Computed values

Ba3Al7Si16 (P-43n) by r2SCAN → density 2.94 g/cm³, ΔE vs. competing phases 75 meV atom⁻¹, cohesive energy 4.21 eV atom⁻¹, DOS at the Fermi level 0.28 per eV per atom
SrAuAl4 (Cmcm) by r2SCAN → density 5.36 g/cm³, ΔE vs. competing phases 99 meV atom⁻¹, cohesive energy 3.62 eV atom⁻¹, DOS at the Fermi level 0.27 per eV per atom
CaB2O4 (P21) by r2SCAN → density 3.32 g/cm³, ΔE vs. competing phases 43 meV atom⁻¹, cohesive energy 6.58 eV atom⁻¹; vs experiment: CaB2O4 (calciborite, Pccn): density = 2.88 g/cm³ (directly measured, natural mineral)
Ag2BeGeS4 (I-4) by r2SCAN → density 4.47 g/cm³, ΔE vs. competing phases -2 meV atom⁻¹, cohesive energy 3.69 eV atom⁻¹
rucklidgeite (PbBi2Te4) (R-3m) by r²SCAN+rVV10 → density 7.78 g/cm³, ΔE vs. competing phases -2 meV atom⁻¹, cohesive energy 2.94 eV atom⁻¹; vs experiment: density = 7.93 g/cm³ (trigonal, X-ray density)
Ba3TaNb5Si4O26 (Cm) by r2SCAN → density 4.78 g/cm³, ΔE vs. competing phases 0 meV atom⁻¹, cohesive energy 6.69 eV atom⁻¹
ScHf3S6 (C2/m) by r²SCAN+rVV10 → density 6.45 g/cm³, ΔE vs. competing phases 1 meV atom⁻¹, cohesive energy 6.18 eV atom⁻¹, DOS at the Fermi level 0.42 per eV per atom
GeTe2O8 (C2/m) by vdW-DF3-opt2 → density 5.38 g/cm³